Computed values

Calculations on Si substituting for Mo at the asymmetric 60° grain boundary (-9 3 4)/(-5 -1 20) in C11b MoSi2 (lowest arrangement found, 6.63 antisite atoms per nm²) with DFT (PBEsol) (remark: not checked against measurements; a lower structure may exist) yield an average ΔE_seg per antisite with respect to substitution in bulk MoSi2 (negative values favor segregation) of -2.67 eV.
Calculations on Cu substituting for Si at the tetragonal MoSi2(110)/Ti-terminated TiN(111) coincidence interface (one solute atom per 0.71 nm², matched at 4:9 surface cells, rotated by 0.1°, TiN strained by 0.9% and 0.6%) with RPBE (remark: not checked against measurements; an idealized interface, with no sites tried inside the TiN) yield a ΔE_seg for the lowest-energy segregation site, bulk MoSi2 substitutional reference (negative = attractive) of -0.59 eV.
With r2SCAN meta-GGA, we obtain for S substituting for Mo at the coincidence interface of tetragonal MoSi2(110) with β-Si3N4(0001) (one solute atom per 0.53 nm², matched at 3:1 surface cells, rotated by 29.9°, Si3N4 strained by 3.1% and 2.8%) (remark: not checked against measurements; an idealized interface, with no sites tried inside the Si3N4) a ΔE_seg for the lowest-energy segregation site, bulk MoSi2 substitutional reference (negative = attractive) of -5.18 eV.
With r2SCAN meta-GGA, we obtain for Mo-site S at the commensurate MoSi2(110)/TaN(0001) heterointerface, with tetragonal MoSi2 and Ta-terminated TaN of WC type (one solute atom per 0.71 nm², matched at 4:9 surface cells, rotated by 0.1°, TaN strained by 2.8% and 2.5%) (remark: not checked against measurements; an idealized interface, with no sites tried inside the TaN; the solute relaxes over 1 Å off that site) a ΔE_seg for the lowest-energy segregation site, bulk MoSi2 substitutional reference (negative = attractive) of -3.50 eV.
Calculations on Mo substituting for Si at the coincidence interface of tetragonal MoSi2(110) with Si-terminated 3C-SiC(111) (substituting on the most compressed Si site, one antisite atom per 0.71 nm², matched at 4:9 surface cells, rotated by 0.1°, SiC strained by -2% and -2.3%) with r2SCAN meta-GGA (remark: not checked against measurements; an idealized interface, with no sites tried inside the SiC) yield an E_seg vs. substitutional solute in bulk MoSi2 (E_seg < 0: segregation favored) of -0.76 eV.